Compound, System, Functional, Remark, Ionization energy [eV]
PtSSe, "sheet, +3% biaxial strain in its plane", DFT (r2SCAN), -, 6.16
SnPtS2Se2, "2D sheet, +2% in-plane uniaxial strain perpendicular to the shortest lattice vector, other dimensions fixed", DFT (PBEsol), doubtful, 5.43
BiTeCl, "sheet, +0.8% uniaxial strain along a shortest lattice vector", DFT (PBEsol), doubtful, 5.90
Hf2SnS3Se3, "2D sheet, biaxially strained in plane by +1.5%", DFT (PBEsol), -, 6.33
In2GaSe2S, "2D sheet, uniaxially strained by +0.75% along a shortest lattice vector", DFT (PBEsol), -, 6.04
ZrSnN2Cl2, "sheet, -1% biaxial strain in its plane", DFT (PBEsol), -, 6.96
ZnH2O2, 2D sheet, PBEsol+U, -, 3.93
RuNiCl6, sheet, DFT (LDA), -, 6.25